{"formula": "a-InGaZnO (In:Ga:Zn = 1:4:1)", "case": "O atom (bonded to 3 Ga at 1.87 to 1.92 Å), defect-free, quenched sample 1", "xc": "HSE06 on r2SCAN geometries", "remark": "such values missed their lab check; a learned potential made the glass", "quadrupole coupling C_Q of ¹⁷O [MHz]": 4.76}
{"formula": "a-InGaZnO (In:Ga:Zn = 2:1:3)", "case": "Zn atom (neighbours O at 1.94, 1.99 and 2.01 Å; H at 1.70 Å; nearest metal Zn at 2.90 Å; 1.7 Å from the defect) at interstitial H (charge 0; as H on metal; nearest metals Zn at 1.7 Å, Zn at 1.7 Å, Zn at 2.6 Å, Zn at 2.8 Å and Zn at 3.1 Å)", "xc": "HSE06 on r2SCAN geometries", "remark": "a learned potential made the glass; this form is never the stable one in HSE06", "net s spin on the atom (in its PAW sphere) [electrons]": -0.010, "net p spin on the atom (in its PAW sphere) [electrons]": 0.017, "net d spin on the atom (in its PAW sphere) [electrons]": 0.043}
{"formula": "V_O near the a-Al2O3/a-SiO2 interface", "case": "3.1 Å into the amorphous SiO2 from interface 1, at a site bonded to 2 Si", "xc": "HSE06", "remark": "one site in one model; a metastable level; includes a wider rearrangement of the stack; this method missed its lab check", "transition level above valence band of amorphous SiO2 (+1/0) [eV]": 1.73, "transition level below conduction band of amorphous SiO2 (+1/0) [eV]": 5.75}
{"formula": "gas-phase reaction MoO2(acac)2 → MoO(acac)2 + O", "case": "acac: acetylacetonato", "xc": "a collision-limit estimate on ωB97M(2)//PBE0-D3(BJ)", "remark": "not checked against measurements; a ground state's spin is unsure", "log10 of an upper bound on the high-pressure rate constant in s⁻¹ (200 °C)": -41.1, "log10 of an upper bound on the high-pressure rate constant in s⁻¹ (300 °C)": -31.0, "log10 of an upper bound on the high-pressure rate constant in s⁻¹ (400 °C)": -23.8}
{"formula": "3C-SiC", "case": "B-for-Si substitution complexed with a N-for-C substitution, in its lowest form at each charge", "xc": "HSE06", "remark": "not checked against measurements", "lowest principal value of the elastic dipole (positive if it expands the crystal) (charge 0) [eV]": -15.2, "middle principal value of the elastic dipole (positive if it expands the crystal) (charge 0) [eV]": -15.2, "highest principal value of the elastic dipole (positive if it expands the crystal) (charge 0) [eV]": -0.5}
{"formula": "β-Si3N4(0001) with 6.0 OH/nm² and 6.0 NH/nm²", "case": "reaction O-H* + hexyne → O-(hexyne·H)* (hexyne = 3-hexyne), 1.50 nm² cell, gas at 10 Pa", "xc": "transition-state theory on r2SCAN+rVV10", "remark": "this method missed its lab check on sticking probabilities; the slab has a lower form", "Arrhenius activation energy of the reaction from the adsorbed state (250 °C) [eV]": 1.73, "log10 of the prefactor of the reaction from the adsorbed state in s⁻¹ (250 °C)": 12.6, "log10 of the rate constant of the reaction from the adsorbed state in s⁻¹ (250 °C)": -4.1, "log10 of the reverse rate constant in s⁻¹ (250 °C)": -10.5, "log10 of the reaction probability per collision (250 °C)": -15.7}
{"formula": "MoOBr3 adsorbate on Mo(110)", "xc": "optB88-vdW//rev-vdW-DF2", "remark": "the same calculation in rev-vdW-DF2 missed its lab check", "adsorption energy (negative if bound) [eV]": -5.81, "formation energy (against Mo(s), HBr(g), H2O(g) and H2(g)) [eV]": -6.84}
{"formula": "Y,F-codoped polar orthorhombic HfO2 (Pca2₁) with Y on 12.5% of cation sites and F on 6.25% of anion sites", "case": "stress-free, one quasi-random Hf28Y4O60F4 cell, uniform polarization reversal with oxygen crossing the cation planes, through Pbcm", "xc": "r2SCAN+rVV10", "remark": "this method missed its lab check; real films switch at far lower fields", "intrinsic coercive field from the path's steepest slope (forward) [MV/cm]": 18.1, "intrinsic coercive field from the path's steepest slope (backward) [MV/cm]": 17.0}
{"formula": "amorphous WO3 with 4.1 × 10¹⁴ OH/cm² (model of W native oxide)", "case": "HfCl4 adsorbed on a full inhibitor layer of bis(dimethylamino)dimethylsilane (bound by SiMe2(NMe2)2 + 2 H* → SiC4H13N* + C2H7N; 2.0 per nm²), less one molecule per cell,, 1.46 nm² cell", "xc": "r2SCAN+rVV10", "remark": "one patch of a glass that a learned potential made", "shortest distance from the molecule's Cl to an inhibitor's H [Å]": 2.42, "shortest distance from the molecule's Hf to the surface's O [Å]": 2.07, "height of the precursor's Hf above the undisturbed layer's top heavy atom [Å]": -1.2, "net Bader charge of the adsorbed molecule [e]": -0.17}
{"formula": "hcp Ru", "sg": "P63/mmc", "case": "vacancy of Ru", "xc": "PBEsol", "remark": "this method missed its lab check", "lowest principal value of the elastic dipole (positive if it expands the crystal) [eV]": -9.3, "middle principal value of the elastic dipole (positive if it expands the crystal) [eV]": -8.9, "highest principal value of the elastic dipole (positive if it expands the crystal) [eV]": -8.9}
{"formula": "gas-phase dissociation AlH2(NEt2) → AlH(NEt2) + H", "xc": "B2GP-PLYP-D3(BJ)//ωB97X-D3(BJ)", "remark": "not checked against measurements", "bond dissociation energy at 0 K [eV]": 3.57}
{"formula": "a-InGaZnO (In:Ga:Zn = 1:3:6)", "case": "Zn atom (bonded to 5 O; 3.84 Å from the defect) at an O vacancy (charge 0; the missing O was bonded to 4 Zn; nearest metals Zn at 1.6 Å, Zn at 1.7 Å, Zn at 1.8 Å, Zn at 1.9 Å and Zn at 2.7 Å)", "xc": "LAK on r2SCAN geometries", "remark": "such values missed their lab check; a learned potential made the glass", "quadrupole coupling C_Q of ⁶⁷Zn [MHz]": -23.3}
{"formula": "AlH2I_ad → AlHI_ad + H_ad on Al-terminated γ-TiAl (110)", "xc": "RPBE//rev-vdW-DF2", "remark": "a bond is so stretched that an adsorbate may be little more than its pieces", "activation barrier from the adsorbed reactant [eV]": 0.13}
{"formula": "the reaction Rh(CH2CHCH2)(CO)2(g) + 6 HCOOH(g) → Rh(s) + 11 CO(g) + 11/2 H2(g) + 3 H2O(g)", "xc": "optB88-vdW//rev-vdW-DF2", "remark": "this method missed its lab check, putting depositions too far uphill", "electronic reaction energy [eV]": 10.07, "reaction free energy with each gas at 1 bar (200 °C) [eV]": 0.13, "reaction free energy with each gas at 1 bar (300 °C) [eV]": -1.59, "reaction free energy with each gas at 1 bar (400 °C) [eV]": -3.31}
{"formula": "clean, distorted cubic TaN(100) surface", "case": "F atom (in F6Mo; bonded to Mo; one of 2 alike) of reacted MoF6 (split into F5Mo (on N and Ta) and F (on Ta)), coverage 0.65 per nm²", "xc": "r2SCAN ΔSCF on r2SCAN+rVV10 geometries", "remark": "its lab check passed, but had no case like this; the thin slab distorts; the surface is metastable, as it has a lower form; the slab is probably too thin, so it may be 0.4 eV off; other products may be lower", "core-level F 1s binding energy (from the Fermi level, calibrated to one measured line) [eV]": 683.43}
{"formula": "lone Ir atom on free-standing graphene with a single C vacancy, strained by +2% biaxially", "case": "where it lands", "xc": "r2SCAN+rVV10", "Bader charge of Ir [e]": 0.46, "Hirshfeld moment of Ir [μB]": 0.44, "net spin moment [μB]": 1, "shortest Ir-C distance [Å]": 1.88}
{"formula": "gaseous Mo(MeCp)(NO)", "case": "name: (methylcyclopentadienyl)(nitrosyl)molybdenum", "xc": "ωB97M-V//ωB97X-D3(BJ)", "remark": "a ground state's spin is unsure; spin-contaminated", "Mo 4d share of the orbital emptied by vertical ionization [%]": 41, "C 2p share of the orbital emptied by vertical ionization [%]": 24, "O 2p share of the orbital emptied by vertical ionization [%]": 17, "N 2p share of the orbital emptied by vertical ionization [%]": 13, "share of the orbital emptied by vertical ionization that lies outside the free atoms' occupied shells [%]": 4, "root-mean-square radius of the orbital emptied by vertical ionization [Å]": 2.0}
{"formula": "Si30B8O72 model of borosilicate glass with four B for every 15 Si", "case": "one H2 molecule", "xc": "PBE0-D3(BJ) on r2SCAN+rVV10 geometries", "remark": "not checked against measurements; the glass is a bond-switching model", "solution energy at the lowest site (from the free gas, negative if bound, median over 5 cells) [eV]": -0.15}
{"formula": "antipolar o-ZrO2 (Pbca) with 3.12% Ba cation substitution compensated by 1.56% vacancies on the O sublattice", "case": "clamped to the polar phase's (001) plane at 0% biaxial strain, in its own lowest orientation, one quasi-random Zr31BaO63 cell", "xc": "HSE06 on r2SCAN+rVV10 geometries", "remark": "not checked against measurements", "computed band gap (counting any defect levels) [eV]": 5.33}
{"formula": "amorphous In-Ga-Zn oxide (In:Ga:Zn = 1:1:4)", "case": "O atom (bonded to 1 In and 3 Zn; 3.97 Å from the defect) at an O vacancy holding one H (charge +1; as H on metal; the missing O was bonded to 1 Ga and 3 Zn; nearest metals Ga at 1.7 Å, Zn at 1.9 Å, Zn at 2.5 Å, Zn at 2.6 Å and Zn at 3.2 Å)", "xc": "HSE06 on r2SCAN geometries", "remark": "such values missed their lab check; a learned potential made the glass; includes a lasting rearrangement of the glass", "quadrupole coupling C_Q of ¹⁷O [MHz]": 1.90}
{"formula": "*CH2CH + *O → *C2H2 + *OH on Ni(111)", "xc": "optB88-vdW//rev-vdW-DF2", "remark": "not checked against measurements", "reaction energy (each species adsorbed separately) [eV]": -0.40}
{"formula": "ferroelectric orthorhombic ZrO2", "case": "Ir-for-Zr substitution", "xc": "HSE06", "remark": "spin-orbit coupling matters here, and is left out; less sure for a partly filled d or f shell; the host's gap may be too narrow", "transition level above valence band (+2/+1) [eV]": 1.15, "transition level below conduction band (+2/+1) [eV]": 4.38, "transition level above valence band (+1/0) [eV]": 1.85, "transition level below conduction band (+1/0) [eV]": 3.68, "transition level above valence band (0/-1) [eV]": 2.64, "transition level below conduction band (0/-1) [eV]": 2.89}
{"formula": "the gas-phase silylation TiCl4 + Si2Cl6 → Ti(SiCl3)Cl3 + SiCl4", "xc": "transition-state theory with Eckart tunneling on ωB97M-V//ωB97X-D3(BJ)", "remark": "not checked against measurements", "log10 of the rate constant in cm³ molecule⁻¹ s⁻¹ (100 °C, high-pressure limit)": -46.7, "log10 of the rate constant in cm³ molecule⁻¹ s⁻¹ (200 °C, high-pressure limit)": -40.1, "log10 of the rate constant in cm³ molecule⁻¹ s⁻¹ (300 °C, high-pressure limit)": -35.7, "log10 of the rate constant in cm³ molecule⁻¹ s⁻¹ (400 °C, high-pressure limit)": -32.6}
{"formula": "Zr–O bond cleavage in Zr(OH)3-OZr(OH)3 (ZrO2 cluster model) by HO2⁻ in aqueous solution with the anion's O–O bond left intact", "case": "3 further explicit waters, etchant at 1 mol/L, a path on which the metal first binds the new group", "xc": "ωB97M-V/SMD//B3LYP-D4", "remark": "this method missed its lab check; includes the metal's uptake of water; the metal may hold too few waters; forms with a further bridge, which can be much lower, were left out", "electronic energy of the fourth transition state relative to the separated reactants (2 H transfers) [kJ/mol]": -160.5, "electronic energy of the fourth intermediate relative to the separated reactants (with the bond whole and a new group other than water on the metal) [kJ/mol]": -206.5, "electronic energy of the fifth transition state relative to the separated reactants (Zr-O breaks) [kJ/mol]": -160.4, "electronic energy of the product complex relative to the separated reactants [kJ/mol]": -161.9}
{"formula": "gaseous PCl4", "case": "name: phosphorus tetrachloride", "xc": "ωB97M-V without VV10//ωB97X-D3(BJ)", "dipole moment [D]": 0.59}
{"formula": "amorphous SiO2 (4.1 OH/nm²)", "case": "etch step (*O)3Si(OH) + HF(g) → (*O)2SiF(OH) + *OH (HF breaking the Si-O back bond, with a neighbouring group of the surface as the proton's relay), at a site where one Si atom starts bonded to O at 1.59, O at 1.61, O at 1.64, O at 1.65 Å, 1.45 nm² cell", "xc": "RPBE//r2SCAN+rVV10", "remark": "not checked against measurements; one patch of a glass that a learned potential made; one site of one small amorphous model; the surface is metastable, as it has a lower form", "adsorption energy before reaction (negative if bound) [eV]": -0.46, "reaction energy (from the separated reactants to the product) [eV]": -1.31, "reaction energy (from the separated reactants to the product, at the best site found) [eV]": -1.25}
{"formula": "Nb", "sg": "Im-3m", "case": "jump of one solute Ir atom into a neighboring Nb vacancy, 2.86 Å jump with fractional vector 0.5, 0.5, 0.5", "xc": "LAK + a wind-force scattering model", "remark": "the same calculation in r2SCAN missed its lab check; its sign is often wrong in transition metals", "electron-wind coefficient K, the wind's effective charge times the resistivity (negative if pushed along the electron flow) (current along the jump) [μΩ cm]": 94}
{"formula": "gas-phase reaction WOF → WF + O", "xc": "a collision-limit estimate on PBE0-D3(BJ) with Lindemann falloff", "remark": "not checked against measurements", "log10 of an upper bound on the rate constant in s⁻¹ (300 °C, in 100 Pa of N2)": -55.5}
{"formula": "the aqueous equilibrium [Zn(H2O)6]²⁺ + N2H4 ⇌ [Zn(N2H4)(H2O)5]²⁺ + H2O", "case": "ligand, in any protonation state: hydrazine", "xc": "r2SCAN-D4/SMD//B3LYP-D4 with 12 explicit outer waters", "remark": "the same calculation in ωB97M-V/SMD missed its lab check; the method's mean absolute error on like measurements is 1.9 log units", "log10 of the binding constant at 25 °C": -0.2}
{"formula": "gaseous Ge(tBu)Cl3", "case": "name: (tert-butyl)trichlorogermane", "xc": "binary-encounter-Bethe (BEB) theory on Hartree-Fock orbitals with an ωB97M-V threshold", "remark": "not checked against measurements", "total electron-impact ionization cross section at 100 eV [Å²]": 21.0, "total electron-impact ionization cross section at 200 eV [Å²]": 16.5, "total electron-impact ionization cross section at 500 eV [Å²]": 9.52, "total electron-impact ionization cross section at 1000 eV [Å²]": 5.73}
{"formula": "the gas-phase dissociative ionization e⁻ + AgMe → Ag⁺ + CH3 + 2 e⁻", "xc": "B2GP-PLYP-D3(BJ)//ωB97X-D3(BJ)", "remark": "not checked against measurements", "thermochemical threshold energy at 0 K [eV]": 9.34}
{"formula": "TiSi2", "sg": "Fddd", "case": "suspended (001)-oriented film, 1.07 nm in thickness,, with a the shortest axis and c the longest, 5 atomic layers, with 5.1 N atoms/nm² adsorbed in an ordered layer on the top face, 300 K, current along [1-10]", "xc": "r2SCAN", "remark": "not checked against measurements", "ballistic conductance per width (Fermi level shifted by -0.2 eV) [G₀/nm]": 5.63, "ballistic conductance per width (Fermi level shifted by -0.1 eV) [G₀/nm]": 4.67, "ballistic conductance per width (Fermi level shifted by +0.1 eV) [G₀/nm]": 5.43, "ballistic conductance per width (Fermi level shifted by +0.2 eV) [G₀/nm]": 5.81}